We ran DD-PBE0 on HSE06 geometries on the In_Sn-In_Sn complex in rutile SnO2 (charge -1, spin 1/2, about Cs symmetry, nucleus: Sn with 6 O at 2.03 to 2.07 Å, 4.68 Å from the atom with the most spin) (remark: the isotropic part lacks core polarization) and found that its ¹¹⁹Sn isotropic hyperfine parameter is 16.0 MHz and its axial component b of the tin-119 hyperfine tensor (A∥ = A_iso + 2b) is 0.43 MHz. When the V_C-Sn_C complex in diamond (C) (charge 0, spin 1, about D3d symmetry, nucleus: Sn with 6 C at 2.09 Å, part of the defect, 2.09 Å from the atom with the most spin) is calculated with hybrid DFT (HSE06) (remark: the isotropic part lacks core polarization), the ¹¹⁹Sn isotropic hyperfine parameter is 1105 MHz and the axial component b of the tin-119 hyperfine tensor (A∥ = A_iso + 2b) is -17.7 MHz. When the Sn_Zn-Cu_Zn complex in B4 ZnO (charge +2, spin 1/2, about C1 symmetry, nucleus: Sn with 4 O at 1.95 to 1.96 Å, part of the defect, 3.49 Å from the atom with the most spin) is calculated with hybrid DFT (HSE06) (remark: rough, as it's sensitive to the k-mesh; the isotropic part lacks core polarization), the ¹¹⁹Sn isotropic hyperfine parameter is 6.34 MHz and the axial component b of the tin-119 hyperfine tensor (A∥ = A_iso + 2b) is -0.73 MHz. We ran r2SCAN on HSE06 geometries on S on O's site next to Sn on Hf's site in monoclinic HfO2 (P21/c) (charge +1, spin 1/2, on the O site with 3 Hf at a mean 2.08 Å, about C1 symmetry, nucleus: Sn with 5 O at 2.01 to 2.22 Å and 1 S at 2.33 Å, part of the defect, 2.33 Å from the atom with the most spin) (remark: this charge is never the stable one; the isotropic part lacks core polarization) and found that its ¹¹⁹Sn isotropic hyperfine parameter is 11.0 MHz and its axial component b of the tin-119 hyperfine tensor (A∥ = A_iso + 2b) is -9.38 MHz.